Simulation summary

With r²SCAN shifted to the HSE06 gap, we obtain for tetragonal GeLi2S4Sr (I-42m, no. 121) a direct absorption onset at α = 1 μm⁻¹ of 4.31 eV, a theoretical onset energy in excess of the band gap E_g of 1.06 eV, a direct absorption onset at α = 10 μm⁻¹ of 4.74 eV, a linear absorption coefficient (direct transitions, 589 nm) of 0.00 per μm and a theoretical maximum power conversion efficiency of a 0.5 μm thick solar cell from direct absorption of 0.1 %.
Calculations on cubic AcFr2I6Na (Fm-3m, no. 225) with r²SCAN+rVV10 yield an energy separation between the two highest valence bands of 0.00 eV.
Calculations on hexagonal Ag3Au2Ca3 (P-62m, no. 189) with r2SCAN meta-GGA yield a resistivity–mean free path product along the worst axis of 21.8 ×10⁻¹⁶ Ω m².
Calculations on orthorhombic Ag3Au2Zr2 (Cmmm, no. 65) with r2SCAN meta-GGA yield a plasma energy of 4.18 eV, a root-mean-square Fermi velocity of 4.53 ×10⁵ m/s, a ρλ of 13.7 ×10⁻¹⁶ Ω m², a plasma frequency along the direction where it is lowest of 2.85 eV, a maximum plasma frequency of 5.75 eV and a ρλ product along the best axis of 7.51 ×10⁻¹⁶ Ω m².